At the DD-r2SCANH with spin-orbit coupling level, cubic BZO shows a DD-r²SCANH E_g(min. direct) − E_g(fundamental) of 0.23 eV.
According to r2SCAN meta-GGA, NbMoN2 [P63/mmc, hexagonal] has a magnetic moment of 0.0 μB/atom.
At the r2SCAN meta-GGA level, magnesium nickel hydride (Mg2NiH4) [I-42m, tetragonal] shows a ΔH_f of -0.3 eV per atom.
According to HSE06 hybrid DFT, Sr2MgO2Cl2 [C2/m] has a theoretical minimum direct energy gap of 5.28 eV.